DFT results

- TiO₂:Ta (anatase, 4 Ta in place of Ti plus 1 vacant Ti site per 16 f.u.), lowest arrangement found, stress-free, space group C2, the ideal anatase cell's axes a ≤ b: PBEsol (remark: the same calculation in PBEsol on the r2SCAN+rVV10 structure missed its lab check) optical permittivity along a 6.30, optical permittivity along b 6.30, optical permittivity along c 5.78
- dissociative electron ionisation of an isolated BH₃(AsH₃) molecule into BH₂(AsH₃)⁺, atomic hydrogen and 2 outgoing electrons: r2SCAN-D4//ωB97X-D3(BJ) (remark: not checked against measurements) thermochemical threshold energy at 0 K 10.62 eV
- amorphous mixed oxide of indium, gallium and zinc in the atomic proportions 2:1:1, O atom (neighbours In at 2.09 Å (which has 5 O), In at 2.13 Å (4 O), In at 2.29 Å (6 O), In at 2.30 Å (6 O); 2.55 Å from the defect) at an O vacancy (charge +2; the missing O was bonded to 3 In; nearest metals In at 2.2 Å, In at 2.5 Å, Ga at 2.7 Å, Zn at 2.7 Å and Zn at 2.8 Å): LAK on r2SCAN geometries (remark: such values missed their lab check; a learned potential made the glass; includes a lasting rearrangement of the glass) quadrupole coupling C_Q of ¹⁷O -2.29 MHz, field-gradient asymmetry η 0.52
- amorphous In-Ga-Zn oxide (In:Ga:Zn = 2:2:1), O atom (bonded to 3 Ga; 2.53 Å from the defect) at interstitial H (charge -1; as H on metal; nearest metals In at 2.0 Å, Ga at 2.1 Å, In at 2.2 Å, Ga at 2.6 Å and Ga at 3.0 Å): LAK on r2SCAN geometries (remark: such values missed their lab check; a learned potential made the glass; usually not the lowest form at this charge) quadrupole coupling C_Q of ¹⁷O 5.92 MHz
- rock-salt TiN in Fm-3m, C migration by the interstitial mechanism, path: the lowest for long-range travel: PBEsol (remark: not checked against measurements) migration barrier at a hydrostatic volume change of -1.5% 1.506 eV, migration barrier at a hydrostatic volume change of +1.5% 1.588 eV, migration barrier at -2% biaxial strain in the (001) plane in the most favourable orientation 1.477 eV, migration barrier at +2% biaxial strain in the (001) plane in the most favourable orientation 1.635 eV, migration barrier at -1% strain under uniaxial stress along [100] in the most favourable orientation 1.520 eV, migration barrier at +1% strain under uniaxial stress along [100] in the most favourable orientation 1.566 eV
- Si–H oxidation in Si(SiH₃)(OH)₂–H (Si cluster model) by CH3CO3H(aq), 3 further explicit waters, etchant at 1 mol/L, multistep oxidation: PBE0-D3(BJ)/SMD//B3LYP-D4 (remark: this method missed its lab check) Gibbs energy of the reactant complex relative to the separated reactants (25 °C) 10.5 kJ/mol, Gibbs energy of the first transition state relative to the separated reactants (Si-O forms and 3 H transfers, 25 °C) 63.9 kJ/mol, Gibbs energy of the first intermediate relative to the separated reactants (adduct, 25 °C) 50.3 kJ/mol, Gibbs energy of the second intermediate relative to the separated reactants (adduct, 25 °C) 36.7 kJ/mol, Gibbs energy of the third transition state relative to the separated reactants (H-O forms, Si-H breaks, O-O breaks and 3 H transfers, 25 °C) 84.0 kJ/mol, Gibbs energy of the product complex relative to the separated reactants (25 °C) -437.9 kJ/mol
- gas-phase dissociative electron attachment e⁻ + Ni(MeCp) → Ni⁻ + MeCp: B2GP-PLYP-D3(BJ)//ωB97X-D3(BJ) (remark: not checked against measurements) thermochemical threshold energy at 0 K 1.76 eV
- F adsorption on bare α-Al₂O₃(0001), coverage 0.73 per nm²: r2SCAN+rVV10 (remark: the gap nearly closes, so it's sensitive to the cell and method) deformation energy of the surface 1.19 eV, interaction energy of the deformed adsorbate and surface -4.60 eV, nonlocal dispersion term of the adsorption energy -0.03 eV, zero-point energy change on adsorption 0.06 eV, highest harmonic wavenumber of the adsorbate 837 cm-1
- bare Ir(111) surface, C atom (bonded to 2 H, O and C; one of 4 alike) of intact adsorbed Si(OEt)4, coverage 0.98 per nm²: r2SCAN on r2SCAN+rVV10 geometries Bader charge of C (ground state) 0.44 e, Bader charge of C (with the core hole, counting its charge) -0.60 e, adsorbate's gain of Bader electrons with the core hole (which overstates the charge transfer) 0.40, range of the initial-state C 1s shifts over the like atoms (highest less lowest) 0.28 eV
- MoI* dissociation to Mo* and I* on Mo(110) at a preadsorbed Si coverage of 14.3 nm⁻², 1.12 nm² cell: RPBE//rev-vdW-DF2 (remark: the surface itself rearranges; the layer rearranges into a higher form than its reference, and a lower one may exist; the top lies below the separated reactants or products) reverse activation barrier from the separately adsorbed products -0.34 eV, energy of the transition state less that on the clean surface, both relative to the gas -0.18 eV
- Hf₀.₅Zr₀.₅O₂ in the tetragonal P42/nmc structure with Ga replacing 12.5% of the cations, charge-balanced by vacancies on 3.12% of the O sites, stress-free, one quasi-random Hf14Zr14Ga4O62 cell: HSE06 on r2SCAN+rVV10 geometries (remark: the same calculation in r2SCAN+rVV10 missed its lab check; the tetragonal cell is distorted, and is tetragonal only on average) energy relative to the polar Pca21 phase -26.7 meV per formula unit
- Be–Rb pair (neutral atoms, isolated), lowest electronic state found, head-on collision, by centre-of-mass energy: scalar-relativistic CCSD(T) (remark: not checked against measurements) distance of closest approach (at 1000 eV) 0.3398 Å, distance of closest approach (at 3000 eV) 0.1984 Å